DFT results

HISS predicts that C12H16NiO2S8 (space group P-1) (remark: doubtful) has a hole effective mass (harmonic mean over directions) of 1.304 m₀.
rev-vdW-DF2 predicts that tellurite (tellurium(IV) oxide) ([001] axis strained uniaxially by -0.8%) (remark: doubtful) has a hole effective mass (harmonic mean over directions) of 0.966 m₀.
vdW-DF2 predicts that HfSeI$_2$ (space group R3m) (remark: doubtful) has a hole effective mass (harmonic mean over directions) of 2.450 m₀.
DFT (PBEsol) gives Rb$_4$Te$_3$Se (space group Pm) (biaxially strained by +1.5% in the (001) plane) a hole effective mass (harmonic mean over directions) of 0.591 m₀, a strain energy of 1.315 meV per atom and an avg. in-plane stress (+ = tension) of 0.378 GPa.
BEEF-vdW predicts that sodium hydroselenide (space group P2$_1$/m) (remark: doubtful) has a hole effective mass (harmonic mean over directions) of 0.696 m₀.
LMBJ predicts that the cesium silver arsenide Cs$_5$AgAs$_2$ (space group R$\bar{3}$m) has a hole effective mass (harmonic mean over directions) of 0.937 m₀.
mBJ predicts that the lithium tantalum oxide Li$_7$TaO$_6$ (space group R3) (remark: doubtful) has a hole effective mass (harmonic mean over directions) of 1.711 m₀.
LDA+U predicts that C$_2$H$_4$N$_2$NiSe$_4$ (space group P2$_1$/c) has a hole effective mass (harmonic mean over directions) of 1.540 m₀.
r2SCAN meta-GGA gives Ba2BiTaO6 (space group R-3) (+3.6% shear strain between [1-100] and [0001]) (remark: doubtful) a hole effective mass (harmonic mean over directions) of 0.407 m₀.
r2SCAN+rVV10 predicts that C$_{10}$H$_{14}$O$_4$Pt (space group P$\bar{1}$) (biaxially strained by -0.5% in the (001) plane) (remark: doubtful) has a hole effective mass (harmonic mean over directions) of 2.085 m₀.
HSE06 hybrid DFT gives the cesium yttrium fluoride Cs$_3$YF$_6$ (space group Fm$\bar{3}$m) (remark: doubtful) a hole effective mass (harmonic mean over directions) of 1.247 m₀.
DFT (PBEsol) gives the barium strontium calcium selenide BaSrCa$_2$Se$_8$ (space group P422) a hole effective mass (harmonic mean over directions) of 0.390 m₀.
DFT-LDA gives RhBaO$_6$I (space group P312) (under 10 GPa) a hole effective mass (harmonic mean over directions) of 3.734 m₀.
HSE06+D3(BJ) gives C$_8$H$_{26}$Al$_2$N$_4$ (space group P$\bar{1}$) (under 1.5 GPa) (remark: doubtful) a hole effective mass (harmonic mean over directions) of 2.589 m₀.
MS2 gives Cd$_6$S$_2$SeTe$_3$ (space group Cm) (biaxially strained by -2% in the (001) plane) a hole effective mass (harmonic mean over directions) of 0.214 m₀, a strain energy of 4.778 meV per atom and an avg. in-plane stress (+ = tension) of -1.109 GPa.
r2SCAN meta-GGA predicts that Na$_2$CsSbSe$_4$ (space group I$\bar{4}$2m) ([100] axis strained uniaxially by -0.8%) has a hole effective mass (harmonic mean over directions) of 1.690 m₀, a strain energy of 0.117 meV per atom and an axial stress under uniaxial loading (tensile positive) of -0.206 GPa.
DFT (PBEsol) predicts that LiIn5S4Se4 (space group P-42m) (+1% uniaxial strain along [110]) (remark: doubtful) has a hole effective mass (harmonic mean over directions) of 0.382 m₀.
rVV10 predicts that C$_{12}$H$_{12}$N$_2$Te$_2$ (space group P$\bar{1}$) (under 1.5 GPa) has a hole effective mass (harmonic mean over directions) of 0.901 m₀.
DFT-LDA gives RbScTe2 (space group P63/mmc) a hole effective mass (harmonic mean over directions) of 0.291 m₀.
mBJ predicts that ZrSb$_2$O$_6$F$_2$ (space group P$\bar{3}$m1) has a hole effective mass (harmonic mean over directions) of 3.211 m₀.
SCAN predicts that TiSiC$_2$ (space group P6$_3$mc) has a hole effective mass (harmonic mean over directions) of 0.694 m₀.
DFT (PBEsol) predicts that the potassium calcium lead bromide K$_2$CaPbBr$_6$ (space group Fm$\bar{3}$m) has a hole effective mass (harmonic mean over directions) of 1.002 m₀.
DFT-LDA predicts that AsSeF (space group P2$_1$) has a hole effective mass (harmonic mean over directions) of 0.500 m₀.
r2SCAN+D3(BJ) predicts that C6H4F8N2O6 (space group P-1) (-0.8% biaxial strain in the (100) plane) (remark: doubtful) has a hole effective mass (harmonic mean over directions) of 5.393 m₀.
r2SCAN+rVV10 gives C$_4$H$_8$N$_2$O$_2$Se (space group P$\bar{1}$) ([010] axis strained uniaxially by +3%) a hole effective mass (harmonic mean over directions) of 2.858 m₀.
r2SCAN meta-GGA gives Mg2La3YO8 (space group Amm2) (remark: doubtful) a hole effective mass (harmonic mean over directions) of 1.944 m₀.
r2SCAN meta-GGA gives Al$_4$InP$_4$As (space group I$\bar{4}$) a hole effective mass (harmonic mean over directions) of 0.323 m₀, an isotropic shear modulus μ (Hill approximation) of 46.94 GPa, an E$_{Hill}$ of 118.6 GPa, an elastic constant C$_{11}$ of 136.2 GPa and an elastic constant C$_{12}$ of 51.59 GPa.
PBEsol+D3(BJ) predicts that the gallium aluminum sulfide Ga$_7$AlS$_8$ (space group P3m1) (biaxially strained by +2% in the (0001) plane) has a hole effective mass (harmonic mean over directions) of 0.588 m₀.
r2SCAN+D3(BJ) predicts that C$_6$H$_4$ClNO (space group P2$_1$) (remark: doubtful) has a hole effective mass (harmonic mean over directions) of 3.184 m₀.
DFT (PBEsol) gives the cadmium mercury zinc telluride CdHgZn$_2$Te$_4$ (space group Amm2) (Cm atomic arrangement with 46% mixed pairs) a hole effective mass (harmonic mean over directions) of 0.111 m₀ and an energy measured from that of the Pm ordering with an unlike-pair fraction of 46% of 6.077 meV per atom.
WC gives titanium orthosilicate (space group Cmmm) a hole effective mass (harmonic mean over directions) of 1.796 m₀.
DFT-LDA predicts that BaCaMg4As4 (space group Cmme) (remark: doubtful) has a hole effective mass (harmonic mean over directions) of 0.426 m₀.